Relaxed structures from a DFT study of Na on Zn's site next to Na on Zn's site in ZnO (P63mc)

They can include metastable forms and reference structures, such as a clean host or a free molecule. Learned potentials proposed many of the starting structures, and made any amorphous part.

A periodic cell (Na2O150Zn148, charge -2), relaxed in HSEsol:
300
Lattice="16.0773 0 0 -8.0386 13.9233 0 0 0 15.5023" pbc="T T T"
Zn 9.645 1.864 0.005
Zn -1.625 4.651 0
Zn 4.838 4.651 0
Zn -3.218 7.407 0.006
Zn 6.431 7.408 0.007
Zn 1.607 10.211 -0.002
Zn 0.012 13.002 0.003
Zn 3.201 13.002 0.003
O -0.045 1.888 1.997
O 3.258 1.888 1.997
O 6.447 1.861 1.965
O 9.645 1.862 1.971
O 12.843 1.862 1.965
O 8.042 4.643 1.965
O 11.247 4.643 1.965
O -1.623 4.656 1.969
O 1.607 4.652 1.959
O 4.836 4.656 1.969
O -3.219 7.42 1.973
O -0.002 7.43 1.965
O 3.216 7.43 1.965
O 6.432 7.42 1.973
O 9.645 7.422 1.962
O -4.815 10.194 1.957
O -1.603 10.207 1.96
O 1.607 10.211 1.967
O 4.817 10.208 1.96
O 8.028 10.194 1.958
O -3.197 12.994 1.958
O 0.009 12.997 1.971
O 3.203 12.997 1.971
O 6.409 12.994 1.959
O -6.432 12.977 2.182
Zn 1.606 0.94 2.476
Zn 4.829 0.924 2.571
Zn 8.041 0.928 2.583
Zn 11.249 0.928 2.583
Zn 14.461 0.924 2.571
Zn -0.005 3.728 2.576
Zn 3.218 3.728 2.576
Zn 6.432 3.713 2.577
Zn 9.645 3.715 2.586
Zn 12.859 3.713 2.578
Zn -1.608 6.504 2.585
Zn 1.607 6.5 2.573
Zn 4.821 6.504 2.585
Zn 8.041 6.498 2.582
Zn 11.249 6.498 2.582
Zn -3.213 9.282 2.573
Zn -0.001 9.283 2.579
Zn 3.215 9.283 2.579
Zn 6.426 9.282 2.573
Zn 9.645 9.292 2.563
Zn -4.814 12.065 2.571
Zn -1.605 12.066 2.57
Zn 1.607 12.063 2.589
Zn 4.817 12.065 2.571
Zn 8.027 12.065 2.571
O 4.837 0.93 4.545
O 8.044 0.928 4.549
O 11.246 0.928 4.549
O 14.453 0.93 4.545
O 1.606 0.96 4.512
O -0.008 3.733 4.546
O 3.22 3.733 4.547
O 6.437 3.718 4.544
O 12.853 3.718 4.544
O -1.608 6.503 4.55
O 1.607 6.508 4.54
O 8.038 6.495 4.548
O 11.252 6.495 4.548
O -3.208 9.274 4.542
O 0.002 9.281 4.546
O 3.211 9.282 4.546
O 6.422 9.274 4.541
O 9.645 9.273 4.535
O -1.593 12.062 4.539
O 4.806 12.062 4.539
O 9.645 3.714 4.552
O 4.821 6.503 4.55
O -4.795 12.049 4.559
O 8.008 12.049 4.559
O 1.607 12.063 4.553
Zn 0.004 1.857 5.125
Zn 3.209 1.857 5.125
Zn -6.432 13.01 5.055
Zn -3.206 12.995 5.148
Zn 6.419 12.995 5.148
Zn 6.434 1.86 5.158
Zn 9.645 1.858 5.172
Zn 12.857 1.86 5.158
Zn -1.615 4.644 5.161
Zn 1.606 4.646 5.151
Zn 4.828 4.644 5.161
Zn 8.038 4.642 5.172
Zn 11.252 4.642 5.172
Zn -3.218 7.425 5.164
Zn 0 7.426 5.167
Zn 3.213 7.427 5.167
Zn 6.431 7.425 5.164
Zn 9.645 7.426 5.161
Zn -4.824 10.203 5.151
Zn -1.609 10.21 5.159
Zn 1.607 10.208 5.169
Zn 4.822 10.21 5.159
Zn 8.036 10.203 5.151
Zn 0 12.996 5.166
Zn 3.213 12.996 5.166
O -0.003 1.859 7.098
O 3.215 1.859 7.098
O 6.44 1.863 7.119
O 9.645 1.858 7.135
O 12.85 1.862 7.119
O -1.617 4.644 7.123
O 4.83 4.644 7.123
O 8.039 4.641 7.134
O 11.251 4.641 7.134
O 1.606 4.651 7.112
O -3.217 7.422 7.127
O 0 7.426 7.131
O 3.213 7.426 7.131
O 6.43 7.422 7.128
O 9.645 7.418 7.124
O -4.823 10.197 7.114
O -1.604 10.208 7.122
O 1.607 10.209 7.133
O 4.818 10.208 7.123
O 8.035 10.197 7.114
O -6.433 12.998 7.057
O -3.203 12.993 7.11
O 0.002 12.995 7.129
O 3.211 12.995 7.13
O 6.416 12.993 7.11
Zn 1.606 0.918 7.716
Zn 4.82 0.93 7.716
Zn 14.47 0.93 7.716
Zn 0.001 3.71 7.723
Zn 3.211 3.71 7.723
Zn -3.216 9.283 7.742
Zn 6.429 9.283 7.742
Zn 9.645 9.281 7.736
Zn -4.834 12.073 7.693
Zn -1.61 12.066 7.746
Zn 4.823 12.066 7.746
Zn 8.046 12.073 7.693
Zn 8.034 0.928 7.753
Zn 11.256 0.928 7.753
Zn 6.428 3.711 7.755
Zn 9.645 3.712 7.758
Zn 12.862 3.711 7.754
Zn -1.608 6.495 7.752
Zn 1.607 6.494 7.755
Zn 4.821 6.495 7.751
Zn 8.037 6.498 7.754
Zn 11.253 6.498 7.753
Zn -0.002 9.281 7.754
Zn 3.216 9.281 7.754
Zn 1.606 12.067 7.754
O -4.81 12.057 9.649
O 8.023 12.057 9.649
O 1.606 0.92 9.68
O 4.838 0.922 9.665
O 8.039 0.927 9.712
O 11.251 0.927 9.713
O 14.452 0.922 9.665
O 0.001 3.729 9.674
O 3.212 3.729 9.674
O 6.429 3.711 9.714
O 9.645 3.713 9.719
O 12.861 3.711 9.714
O -1.608 6.497 9.711
O 1.606 6.499 9.715
O 4.821 6.497 9.71
O 8.038 6.495 9.715
O 11.252 6.495 9.714
O -3.208 9.276 9.699
O 0 9.28 9.715
O 3.213 9.28 9.715
O 6.421 9.276 9.699
O 9.645 9.274 9.692
O -1.601 12.06 9.704
O 1.607 12.065 9.715
O 4.814 12.06 9.704
Zn 6.416 1.848 10.339
Zn 12.874 1.848 10.339
Zn -0.007 1.855 10.312
Zn 3.22 1.855 10.312
Zn 9.645 1.853 10.338
Zn -1.597 4.631 10.337
Zn 1.606 4.628 10.333
Zn 4.81 4.632 10.337
Zn 8.033 4.639 10.34
Zn 11.258 4.639 10.34
Zn -3.216 7.426 10.334
Zn -0.002 7.421 10.338
Zn 3.215 7.421 10.338
Zn 6.429 7.426 10.335
Zn 9.645 7.432 10.339
Zn -4.826 10.219 10.309
Zn -1.613 10.211 10.336
Zn 1.607 10.209 10.336
Zn 4.826 10.211 10.336
Zn 8.038 10.219 10.31
Zn -6.433 12.975 10.315
Zn -3.227 12.998 10.307
Zn -0.005 12.995 10.336
Zn 3.219 12.995 10.336
Zn 6.44 12.998 10.306
O -0.18 1.956 12.205
O 3.393 1.956 12.205
O -6.432 12.766 12.206
O 6.474 1.858 12.295
O 9.645 1.856 12.299
O 12.816 1.858 12.294
O 1.606 4.648 12.294
O 8.041 4.641 12.301
O 11.25 4.641 12.301
O -1.631 4.675 12.291
O 4.845 4.675 12.291
O -3.215 7.418 12.293
O 0.003 7.431 12.301
O 3.21 7.431 12.3
O 6.428 7.419 12.293
O 9.645 7.414 12.299
O -4.803 10.144 12.255
O 8.016 10.144 12.255
O -1.602 10.208 12.297
O 1.607 10.208 12.298
O 4.815 10.208 12.297
O -3.194 12.999 12.258
O 0.006 12.989 12.297
O 3.207 12.989 12.297
O 6.407 12.998 12.258
Na 1.606 0.912 12.91
Zn 4.83 0.931 12.907
Zn 8.047 0.919 12.923
Zn 11.243 0.919 12.923
Zn 14.46 0.931 12.907
Zn -0.015 3.709 12.912
Zn 3.229 3.709 12.912
Zn 6.421 3.708 12.909
Zn 9.645 3.711 12.914
Zn 12.87 3.707 12.909
Zn -1.608 6.507 12.923
Zn 1.607 6.489 12.922
Zn 4.821 6.507 12.922
Zn 8.035 6.499 12.915
Zn 11.256 6.499 12.915
Zn -3.21 9.275 12.922
Zn -0.001 9.284 12.923
Zn 3.214 9.284 12.923
Zn 6.423 9.275 12.923
Zn 9.645 9.294 12.901
Zn -4.812 12.031 12.891
Zn 8.024 12.031 12.892
Zn -1.62 12.072 12.919
Zn 1.607 12.063 12.921
Zn 4.833 12.071 12.919
O -4.625 11.946 14.794
O 7.837 11.945 14.794
O 4.851 0.935 14.88
O 8.051 0.931 14.889
O 11.239 0.931 14.889
O 14.439 0.935 14.88
O 6.442 3.717 14.881
O 9.645 3.714 14.882
O 12.848 3.717 14.88
O -0.031 3.767 14.877
O 3.244 3.767 14.877
O -1.608 6.505 14.886
O 1.607 6.502 14.887
O 4.822 6.505 14.886
O 8.04 6.491 14.884
O 11.25 6.491 14.883
O -3.184 9.237 14.882
O 6.397 9.236 14.882
O 0.005 9.28 14.886
O 3.209 9.28 14.887
O 9.645 9.27 14.874
O -1.559 12.064 14.879
O 1.606 12.063 14.884
O 4.771 12.064 14.879
O 1.606 1.101 15.057
Zn -0.011 1.881 15.495
Zn 3.224 1.881 15.495
Zn 6.435 1.859 15.497
Zn 12.855 1.859 15.497
Zn 1.606 4.62 15.483
Zn 8.042 4.64 15.499
Zn 11.249 4.64 15.499
Zn 0 7.424 15.498
Zn 3.213 7.423 15.498
Zn 9.645 7.429 15.494
Zn -4.803 10.192 15.481
Zn -1.613 10.216 15.488
Zn 4.827 10.216 15.489
Zn 8.016 10.192 15.482
Na -6.433 12.946 15.472
Zn -3.203 12.993 15.478
Zn 6.416 12.993 15.478
